Computed values

Crystal; Case; Theory; Remark; Base-10 logarithm of the per-site net rate in s⁻¹ at 150 °C, assuming no competing reactions; Base-10 logarithm of the per-site net rate in s⁻¹ at 250 °C, assuming no competing reactions; Base-10 logarithm of the per-site net rate in s⁻¹ at 350 °C, assuming no competing reactions
non-crystalline SiO2 with 4.1 surface OH groups per square nanometer; "reaction O-H* + RuO4 → O-RuO3(OH)* at a full inhibitor layer of benzotriazole (bound by benzotriazole + OH* → C6H4N3* + H2O; 2.1 per nm²), 1.45 nm² cell, gas at 10 Pa"; transition-state theory on rev-vdW-DF2//r2SCAN+rVV10; "not checked against measurements; one patch of a glass that a learned potential made; the product can fall back, so it assumes a further step that takes 1 s; the slab has a lower form; with estimated vibrations"; -22.6; -20.6; -19.2